| Formula | Space group | Functional | Remark | Excess enthalpy over a mechanical mixture of Fm-3m LiCl and Fm-3m LiI [meV per atom] |
|---|---|---|---|---|
| Li8I7Cl | Fm-3m | PBEsol | doubtful: the cell and its end members may not have kept one structure | 23.36 |